{"formula": "monoclinic Hf2HgZnLa2As6", "sg": "No. 6", "xc": "HSE03", "remark": "doubtful: the cell and its end members may not have kept one structure", "alloy formation enthalpy from the P21/m parent compounds LaZnHfAs3 and LaHgHfAs3 [meV/atom]": 1.564}